compound; space group; method; frequency of the lowest Γ-point optical mode (negative values denote imaginary frequencies) [cm-1]
C1 Hf1 Mo1 N1; P-6, No. 174; MACE-MPA-0 (machine-learned potential); 84.96
Se3 W1; Pm-3m, No. 221; DFT-PBE; -54.78
BiLiOS; P4/nmm; vdW-DF-cx; 70.90
rhombohedral GeTe; -; DFT (LDA); 73.13